Computed values

## AlInCu2S2Se2 (space group P1)
r2SCAN results
remark: without LO-TO splitting
top optical phonon: 419 cm⁻¹

## CaLa2InS (space group P4/mmm)
r2SCAN+D3(BJ)-ATM results
density of states within about 0.4 eV of the Fermi level: 0.581 states/eV per atom

## C-type lutetium disilicate
r2SCAN results
lowest optical phonon at the zone centre (negative if imaginary): 90.81 cm⁻¹
mean electronic relative permittivity: 3.102
long-wavelength refractive index (mean over directions): 1.761
expt.: Lu2Si2O7 (C2/m): refractive index = 1.74 (Ce-doped)

## VTaSi2P2 (space group P4mm)
MN12-SX results
density of states within about 0.2 eV of the Fermi level: 0.133 states/eV per atom

## GaAl3InCuO8 (space group R3m)
HSE06 results
computed band gap: 1.5 eV

## TiNiSi4 (space group R-3m), +1.5% uniaxial strain along [11-20]
PET-OMat-S (machine-learned potential) results
remark: without LO-TO splitting
top optical phonon: 390 cm⁻¹

## Bi4CdZnSr4 (space group Cm)
HISS results
hole mass (harmonic mean over directions): 0.197 m_e
energy of mixing from Sr2CdBi2 and Sr2ZnBi2 in the Cmc21 structure: 2.364 meV/atom

## Na2Au2Ba2TeSe3 (space group P1)
PBEsol results
mean electron mass: 0.47 electron masses

## CdSr2O3 (space group Immm)
TASK results
hole mass (harmonic mean over directions): 1.598 m_e

## ordered Cd0.4Zn0.6Te (space group R3m)
Stillinger-Weber (force field) results
remark: without LO-TO splitting
top optical phonon: 271 cm⁻¹

## rock-salt hafnium(IV) carbide, +3% biaxial strain in the (111) plane
PBEsol results
volume: 13 Å³ per atom

## B19 PtTi (space group Pmma), +1.5% uniaxial strain along [001]
MEAM (force field) results
lowest optical phonon at the zone centre (negative if imaginary): 99.16 cm⁻¹

## CoIrTiGe (space group I-4m2), +2% uniaxial strain along [001]
r2SCAN results
mean transverse strain: -0.625 %

## Al3PAs2 (space group P3m1)
r2SCAN results
density: 3.280 g/cm³
mean distance to the nearest neighbour: 2.417 Å
lattice constant a: 3.958 Å
lattice constant c: 19.53 Å
mean distance from the As site to its 4 nearest neighbours: 2.445 Å

## Cs2KAlF6 (space group Fm-3m), on the lattice of Cs2KSbF6
PBE0 results
computed smallest direct gap: 8.311 eV

## CuPd2Hf (space group I4/mmm)
PBEsol+SOC results
density of states within about 0.2 eV of the Fermi level: 0.375 states/eV per atom

## Ga7Ag (space group Fm-3m)
HSE06 results
energy of formation: 0.0 eV per atom

## Ca2BaAs2 (space group P-3m1)
WC results
volume: 32 Å³ per atom

## Zn2Cd3S4Se (space group R3m), -1% uniaxial strain along [11-20]
r2SCAN results
energy relative to the unstrained cell: 0.434 meV/atom
uniaxial stress, positive in tension: -0.594 GPa

## InGa2AsSb2 (space group Imm2), +1.5% uniaxial strain along [001]
PBEsol results
energy relative to the unstrained cell: 1.102 meV/atom
uniaxial stress, positive in tension: 0.837 GPa

## Al3GaSb3As (space group Pm)
HSE06 results
computed smallest direct gap: 0.923 eV

## AgZn2AlSe2S2 (space group Fmm2)
r2SCAN results
energy of formation: -0.9 eV per atom

## V5Ru (space group Cmmm), -1.5% biaxial strain in the (100) plane
PBEsol results
density of states within about 0.2 eV of the Fermi level: 0.893 states/eV per atom
energy relative to the unstrained cell: 5.438 meV/atom
mean in-plane stress, positive in tension: -4.817 GPa

## BeHg3Te4 (space group P3m1)
MGGAC results
hole mass (harmonic mean over directions): 0.228 m_e